First-principles data

1. XeF3 in P21/c, #14: r²SCAN+rVV10 shifted to the HSE06 gap threshold energy for direct absorption of 1 per micrometer 4.83 eV, calculated offset of the absorption onset above the band gap 0.15 eV, threshold energy for direct absorption of 10 per micrometer 6.16 eV, 589 nm absorption coefficient due to k-conserving transitions 0.00 per μm, ideal solar cell efficiency for a 0.5 μm thick absorber with direct absorption only 0.0 %
2. lead pyroarsenate (Pb2As2O7) in C2/m, #12: r²SCAN shifted to the HSE06 gap threshold energy for direct absorption of 1 per micrometer 4.07 eV, calculated offset of the absorption onset above the band gap 0.48 eV, threshold energy for direct absorption of 10 per micrometer 4.40 eV, 589 nm absorption coefficient due to k-conserving transitions 0.00 per μm, ideal solar cell efficiency for a 0.5 μm thick absorber with direct absorption only 0.0 %
3. YBO3 in R-3c: r²SCAN shifted to the HSE06 gap threshold energy for direct absorption of 1 per micrometer 7.14 eV, calculated offset of the absorption onset above the band gap 0.09 eV, threshold energy for direct absorption of 10 per micrometer 8.05 eV, 589 nm absorption coefficient due to k-conserving transitions 0.00 per μm, ideal solar cell efficiency for a 0.5 μm thick absorber with direct absorption only 0.0 %
4. RbCuCdS2 in Cmme: r²SCAN+rVV10 shifted to the HSE06 gap threshold energy for direct absorption of 1 per micrometer 3.74 eV, calculated offset of the absorption onset above the band gap 0.67 eV, threshold energy for direct absorption of 10 per micrometer 4.16 eV, 589 nm absorption coefficient due to k-conserving transitions 0.00 per μm, ideal solar cell efficiency for a 0.5 μm thick absorber with direct absorption only 0.5 %
5. BaLa2PdO5 in P4/mbm, #127: r²SCAN shifted to the HSE06 gap threshold energy for direct absorption of 1 per micrometer 4.30 eV, calculated offset of the absorption onset above the band gap 0.03 eV, threshold energy for direct absorption of 10 per micrometer 4.46 eV, 589 nm absorption coefficient due to k-conserving transitions 0.00 per μm, ideal solar cell efficiency for a 0.5 μm thick absorber with direct absorption only 0.0 %
6. MgCdGe2O6 in C2/c, #15: r²SCAN shifted to the HSE06 gap threshold energy for direct absorption of 1 per micrometer 4.05 eV, calculated offset of the absorption onset above the band gap 0.31 eV, threshold energy for direct absorption of 10 per micrometer 5.33 eV, 589 nm absorption coefficient due to k-conserving transitions 0.00 per μm, ideal solar cell efficiency for a 0.5 μm thick absorber with direct absorption only 0.0 %
7. Na4La3BiS8 in R-3m: r²SCAN shifted to the HSE06 gap + SOC threshold energy for direct absorption of 1 per micrometer 3.09 eV, calculated offset of the absorption onset above the band gap 0.29 eV, threshold energy for direct absorption of 10 per micrometer 3.09 eV, 589 nm absorption coefficient due to k-conserving transitions 0.00 per μm, ideal solar cell efficiency for a 0.5 μm thick absorber with direct absorption only 3.2 %
8. TlZn2NpBr8 in R-3: r²SCAN+rVV10 shifted to the HSE06 gap threshold energy for direct absorption of 1 per micrometer 4.06 eV, calculated offset of the absorption onset above the band gap 0.26 eV, threshold energy for direct absorption of 10 per micrometer 4.79 eV, 589 nm absorption coefficient due to k-conserving transitions 0.00 per μm, ideal solar cell efficiency for a 0.5 μm thick absorber with direct absorption only 0.0 %